DFT results

crystal, space group, theory, energy of formation [eV/atom]
trigonal Cs₃Sb₂Br₃Cl₆, "P3̄m1, no. 164", r2SCAN+rVV10, -1.6
BaSnSiS4, P21/m, r2SCAN+rVV10, -1.3
monoclinic Li₂FeO₃, "C2/m, no. 12", r2SCAN+U, -1.9
monoclinic Mg₂Ni₉P₃, "C2/c, no. 15", r2SCAN meta-GGA, -0.5
tetragonal TiTa₄Nb₅, "P4/mmm, no. 123", r2SCAN meta-GGA, 0.0
tetragonal K₂PbCoO₄, "I4̄, no. 82", r2SCAN+U, -1.4
tetragonal Na₂LiPSe₄, "I4̄, no. 82", r2SCAN+rVV10, -0.9
hexagonal Ca₃AuIn₃Ge₂, "P6̄2m, no. 189", r2SCAN meta-GGA, -0.7